Calculated properties

We ran DD-RSH-CAM on Pd on Zn's site in MgZn3Se4 in P-43m (an ordered alloy) and found that its nearest-neighbour Pd–Se distance, charge state +1 is 2.46 Å, its off-center displacement of Pd (charge state +1) is 0.01 Å, its nearest-neighbour Pd–Se distance, charge state 0 is 2.50 Å, its off-center displacement of Pd (charge state 0) is 0.17 Å, its nearest-neighbour Pd–Se distance, charge state -1 is 2.52 Å and its off-center displacement of Pd (charge state -1) is 0.14 Å.

We ran DFT-r2SCAN on Pd on Zn's site in MgZn7Se8 in F-43m (an ordered alloy, on the 4b site with 4 Se neighbours at a mean 2.47 Å) (remark: this charge state isn't settled) and found that its nearest-neighbour Pd–Se distance, charge state +1 is 2.51 Å and its off-center displacement of Pd (charge state +1) is 0.03 Å.